Calculated properties

With DFT-HSE06, we obtain for bronze-phase TiO₂ (+1% uniaxial strain along [010], other dimensions held) a calculated bandgap energy of 4.3 eV. When TiO2 (TiO2 (B), C2/m) is measured, the band gap is 3.0 eV (n-type).
With DFT-PBEsol, we obtain for B2 MnPd (space group Pm-3m) (-1.2% biaxial strain in the (001) plane) (remark: not the ground state) a calculated bandgap energy of 0.0 eV. Experimentally, unstrained MnPd (P4/mmm) has a band gap of 0 eV (metallic, no gap).
With TASK, we obtain for RbBe2F5 (space group C2) (+3% shear strain between [010] and [100]) a calculated bandgap energy of 11.4 eV.
Calculations on ordered Sn₀.₂₅Ge₀.₇₅Se₀.₅Te₀.₅ (space group No. 160) with HISS yield a calculated bandgap energy of 0.8 eV.